Computed values

* Zn-Ti co-doped wurtzite AlN with 25% Zn and 25% Ti on the cation sites, stress-free, single Al24Zn12Ti12N48 special quasirandom structure, collective polarization reversal through the hexagonal-BN-like intermediate: DFT (LDA) (remark: the same calculation in r2SCAN+rVV10 missed its lab check; real films switch at far lower fields) intrinsic coercive field for forward switching, from the steepest slope of the energy path 12.4 MV/cm, intrinsic coercive field from the maximum slope of the switching path, backward 11.7 MV/cm
* a-InGaZnO4 at a low density of 5.53 g/cm³, O atom (neighbours Ga at 1.86 Å (which has 4 O), Zn at 1.86 Å (4 O), Ga at 1.90 Å (4 O)), quenched structure 6, no defects: DFT-r2SCAN (remark: not checked against measurements; a learned potential made the glass) O 1s binding energy shift in the initial-state approximation, relative to the O mean in the pristine film -0.27 eV
* α-quartz O2Si (space group P3_221, #154), Na_i center: r²SCAN with HSE06 band edges + a polaron self-interaction correction (remark: a lower state may be missing; the host's gap may be too narrow) donor level (+1/0) above E_v 6.57 eV, donor level (+1/0) below E_c 1.22 eV
* bare Co(0001), ordered monolayer of the amine C18H39N (R-NH2 → RNH2*, R = octadecyl), 3.81 molecules per nm², 1 per cell: r²SCAN+rVV10 on rev-vdW-DF2 geometries (remark: not checked against measurements) monolayer formation energy per molecule from the uncoated substrate and the vapor (negative values favorable) -2.37 eV, work function of the surface without the monolayer 5.11 eV